Simulation summary

## 2H-WSe₂ (P6₃/mmc, No. 194), vacancy–phosphorus complex (VSe–PSe), 2H polytype, at the measured lattice, charge -1, atom: W with 1 P at 2.42 Å and 4 Se at 2.51 to 2.53 Å, 2.4 Å from the defect
r2SCAN meta-GGA results
ground-state Bader charge of W: 0.89 e
Δq_Bader(W) relative to the pristine bulk: -0.19 e

## pristine W(110), surface W atom (bonded to H and 10 W, and to Si of the adsorbate; 0.1 Å above the adsorbate-free surface's top heavy atom; one of 6 alike) beside intact adsorbed trisilylamine, at a coverage of 0.88/nm²
r2SCAN on r2SCAN+rVV10 geometries results
remark: partly dissociated, with a bond stretched by over 18%; at best metastable, as a reacted form is lower
ground-state Bader charge of W: 0.17 e
Bader charge of W with the core hole (hole charge included): -0.47 e
highest minus lowest initial-state W 4f7/2 core-level shift (CLS) among like atoms: 0.22 eV

## (101) face of alpha-cristobalite (SiO₂) bearing 4.9 silicon-bonded CH₃ groups per square nanometer, W atom (in F5W; bonded to 5 F, and to C of the surface) of reacted WF6 (split into CH3F5W (with CH3 from the slab, with no bond to the surface) and F (on Si)), at a coverage of 0.61/nm²
r2SCAN on r2SCAN+rVV10 geometries results
remark: other products may be lower
ground-state Bader charge of W: 3.10 e

## W(110)/a-HfO₂/W(110) (+6.2 O/nm²), W atom (bonded to 2 O at 2.20 to 2.34 Å and 9 W at 2.65 to 3.28 Å; in the electrode's outer plane) in a stack
r2SCAN meta-GGA results
remark: one small model of the interface; the stack has a lower, rebuilt form
ground-state Bader charge of W: 0.31 e

## cubic N1 Ti1 (Fm3̄m, No. 225), W substituting for Ti at the cation-centred (111) coherent twin boundary
r2SCAN meta-GGA results
Bader charge of W at the site nearest the fault plane: 1.58 e
distance between tungsten and its closest atom, for W on the site nearest the fault plane: 2.144 Å
tungsten Bader net charge away from the fault (bulk-like site): 1.76 e
W nearest-neighbour distance far from the fault plane: 2.146 Å
ΔV_rel at a site remote from the fault plane: 1.0 Å^3

## cubic Al (Fm3̄m, No. 225), substitutional W solute on the Al site at a coherent (111) twin boundary
r2SCAN (VASP) results
Bader charge of W at the site nearest the fault plane: -3.7 e
minimum W–Al separation for the site nearest the fault plane: 2.768 Å
W off-site displacement (site nearest the fault plane): 0.00 Å
tungsten Bader net charge away from the fault (bulk-like site): -3.9 e
distance from W to its nearest Al neighbor in the bulk-like region far from the fault: 2.768 Å
off-site shift Δr(W) at a site remote from the fault: 0.00 Å

## hexagonal N1 Ta1 (P6̄m2, No. 187), tungsten diffusing by the vacancy mechanism, replacing tantalum, with a tantalum-site vacancy as its partner
r2SCAN meta-GGA results
Q_Bader(W), lowest-energy state: 1.34 e
magnetic moment of the tungsten atom in the minimum-energy configuration: 0.0 μB
relaxation volume in the lowest-energy state: -5.7 Å^3
minimum W-N distance in the ground state: 2.13 Å

## one W atom on a free-standing trigonal-prismatic (1H) WSe₂ monolayer missing two adjacent Se atoms from its upper face, in its adsorbed configuration, reached from the upper face
r2SCAN+rVV10 results
atoms-in-molecules (AIM) charge on W: 0.34 e
Hirshfeld magnetic moment of W: 0.00 μB
total magnetization: 0 μB
shortest W-W distance: 2.39 Å
nearest-neighbor W–Se distance: 2.58 Å

## bare amorphous InGaZnO4, W atom (bonded to 6 C, and to Ga of the surface) of intact adsorbed W(CO)6, coverage 0.86 per nm²
r2SCAN on r2SCAN+rVV10 geometries results
remark: one small patch, and a learned potential made the glass; a bond of the surface opens
ground-state Bader charge of W: 1.48 e
Bader charge of W with the core hole (hole charge included): 1.17 e
adsorbate's uptake of Bader electrons in response to core ionisation (overstates the charge transfer): 0.31

## 2H-WS₂ (P6₃/mmc, No. 194), molybdenum substituting for tungsten (MoW), 2H polytype, at the measured lattice, charge 0, atom: W with 6 S at 2.40 Å, 3.2 Å from the defect
r2SCAN meta-GGA results
ground-state Bader charge of W: 1.36 e
Δq_Bader(W) relative to the pristine bulk: 0.00 e

## single W atom on free-standing monolayer 1H-MoS₂ with a single Mo vacancy, at the relaxed adatom position
r2SCAN+rVV10 results
atoms-in-molecules (AIM) charge on W: 1.50 e
Hirshfeld magnetic moment of W: 0.00 μB
total magnetization: 0 μB
nearest-neighbor W–S distance: 2.40 Å
nearest-neighbor W–Mo distance: 3.17 Å

## tetragonal Al2 Cu1 (I4/mcm, No. 140), tungsten substituting for aluminum (WAl)
r2SCAN meta-GGA results
partial charge on tungsten from Bader analysis: -0.98 e
local magnetic moment on W: 0.0 μB
relaxation volume: -2.3 Å^3
shortest W-Al interatomic distance: 2.57 Å
shortest W-Cu interatomic distance: 2.71 Å

## gaseous tetrafluorooxotungsten (WOF4), W atom (bonded to O and 4 F), isolated-molecule calculation
r2SCAN on r2SCAN+rVV10 geometries results
ground-state Bader charge of W: 3.16 e
Bader charge of W with the core hole (hole charge included): 3.09 e

## W adatom on a free-standing h-BN monolayer with a 21.8° 5-7 grain boundary with B-B bonds, in its adsorbed configuration, reached from the upper face
r2SCAN+rVV10 results
atoms-in-molecules (AIM) charge on W: 0.25 e
Hirshfeld magnetic moment of W: 5.12 μB
total magnetization: 6 μB
nearest-neighbor W–B distance: 2.46 Å

## bare monoclinic-phase HfO₂ (001) substrate, W atom (in F5W; bonded to 5 F, and to O of the surface) of reacted WF6 (split into F5OW (with O from the slab, on Hf) and F (on Hf)), at a coverage of 0.95/nm²
r2SCAN on r2SCAN+rVV10 geometries results
remark: the surface is metastable, as it has a lower form; other products may be lower; less sure, as electrons probably drifted into a level that the hole pulls down
Bader charge of W with the core hole (hole charge included): 3.00 e
adsorbate's uptake of Bader electrons in response to core ionisation (overstates the charge transfer): 0.85

## single W atom on a pristine graphene monolayer without a substrate, at the relaxed adatom position
r2SCAN+rVV10 results
atoms-in-molecules (AIM) charge on W: 0.35 e
Hirshfeld magnetic moment of W: 5.07 μB
total magnetization: 6 μB
nearest-neighbor W–C distance: 2.41 Å

## Mo(110) surface with a 1/2 ML (2×1) oxygen overlayer in threefold sites, W atom (in C5O5W; bonded to 5 C, and to O of the surface) of reacted W(CO)6 (split into C5O5W (on Mo and O) and CO (on Mo)), at a coverage of 0.89/nm²
r2SCAN on r2SCAN+rVV10 geometries results
remark: other products may be lower
ground-state Bader charge of W: 1.62 e
Bader charge of W with the core hole (hole charge included): 1.37 e
adsorbate's uptake of Bader electrons in response to core ionisation (overstates the charge transfer): 0.74

## cubic N1 Zr1 (Fm3̄m, No. 225), tungsten diffusing by the vacancy mechanism, replacing zirconium, with a zirconium-site vacancy as its partner
r2SCAN meta-GGA results
Q_Bader(W), lowest-energy state: 1.39 e
magnetic moment of the tungsten atom in the minimum-energy configuration: 0.0 μB
relaxation volume in the lowest-energy state: -7.5 Å^3
minimum W-N distance in the ground state: 2.24 Å

## an extra W atom in amorphous Ti42C17N41, relaxed from the largest voids, mean over sites
r2SCAN meta-GGA results
remark: a learned potential made the glass
QB(W) at the TS of the lowest-Ea hop: 1.33 e
VB(W) at the TS of the lowest-Ea hop: 15.0 Å^3
m_W at the transition state (TS) of the lowest-barrier hop: 0.0 μB
shortest interatomic distance to W at the saddle point of the minimum-barrier jump: 2.00 Å

## single W adatom on a free-standing pristine 1T-HfS₂ monolayer, at the relaxed adatom position
r2SCAN+rVV10 results
atoms-in-molecules (AIM) charge on W: 0.73 e
Hirshfeld magnetic moment of W: 0.00 μB
total magnetization: 0 μB
nearest-neighbor W–S distance: 2.30 Å
nearest-neighbor W–Hf distance: 2.90 Å

## cubic C1 Nb1 (Fm3̄m, No. 225), interstitial tungsten (Wᵢ)
r2SCAN meta-GGA results
partial charge on tungsten from Bader analysis: 0.92 e
local magnetic moment on W: 0.0 μB
relaxation volume: 27.1 Å^3
shortest W-C interatomic distance: 1.98 Å
shortest W-Nb interatomic distance: 2.28 Å

## single W adatom on a free-standing pristine 1T-PtS₂ monolayer, at the relaxed adatom position
r2SCAN+rVV10 results
atoms-in-molecules (AIM) charge on W: 1.69 e
Hirshfeld magnetic moment of W: 0.83 μB
total magnetization: 2 μB
nearest-neighbor W–S distance: 2.26 Å
nearest-neighbor W–Pt distance: 2.51 Å

## pristine Ru(0001), W atom (in F4W; bonded to 4 F, and to Ru of the surface) of the adsorbed product of the step WF5* → WF4* + F* (earlier: WF6 dissociates at its bond to F), at a coverage of 0.99/nm²
r2SCAN on r2SCAN+rVV10 geometries results
remark: the product may have lower forms
ground-state Bader charge of W: 2.32 e
Bader charge of W with the core hole (hole charge included): 1.94 e
adsorbate's uptake of Bader electrons in response to core ionisation (overstates the charge transfer): 1.24

## tetragonal N3 Ta4 (I4/mmm, No. 139), tungsten diffusing by the vacancy mechanism, ordered alloy, substitutional on the Ta site, paired with a Ta vacancy
r2SCAN meta-GGA results
QTAIM (Bader) net atomic charge of W at the saddle point: 1.01 e
μ(W) at the transition state: 0.0 μB
defect relaxation volume in the saddle-point configuration: -4.0 Å^3
minimum W-N distance at the transition state: 2.18 Å
minimum W-Ta distance at the transition state: 2.79 Å